NbS2H in No. 160, atomically thin sheet, 1-layer-thick film by DFT (LDA) => energy of cleavage 0.30 J m-2
RuNi4 in No. 87 by r²SCAN+rVV10 => ΔHf 0.11 eV/atom
copper molybdate-III by BLYP (remark: not the ground state) => maximum local spin moment 0.596 μ_B
Sr3Ta2TiO9 in No. 164, neutral vacancy on the Sr sublattice (V_Sr) (site 1 of 2), pure-element reservoirs, 45-atom supercell by PET-MAD-S 1.6 (machine-learned potential) => ΔEf 1.75 eV
Cd2Hg2SeTeS2 in No. 8 by DFT (r2SCAN) => ΔE_mix vs. P3m1 Cd2Hg2SeTe3 and P3m1 Cd2Hg2SeS3 7.752 meV per atom
Pt2AgSn4 in No. 166, Sb on the Sn site (Sb_Sn) (4-fold site), 1 out of 16 by DFT (PBEsol) => mean density of states in a window of roughly ±0.4 eV centred on EF 0.360 states/eV per atom
NbNiGe in Pnma, (100) surface, 6.2 Å film by DFT (LDA) => vacuum work function 4.74 eV
Hf2TiSe2Te4 in No. 12, atomically thin sheet, 2L by r²SCAN+D3(BJ) => average nearest-neighbor distance ⟨dNN⟩ 2.707 Å, z_max − z_min of the atomic positions 10.33 Å, average interlayer spacing 6.697 Å
ordered Sn0.4Ge0.2Si0.4 in No. 12, As on the Ge site (As_Ge), 1 out of 6 by vdW-DF-cx => mean density of states in a window of roughly ±0.4 eV centred on EF 0.288 states/eV per atom
Nb3W3Mo2 in No. 71 by optB88-vdW => mean density of states in a window of roughly ±0.2 eV centred on EF 0.495 states/eV per atom
ZnMoO4 in P2/c, (110) surface, 7.2 Å film by HISS => EA 5.00 eV
Sn2SSe3 in P-1, sheet, 1 layer by rev-vdW-DF2 => ΔHf -0.30 eV/atom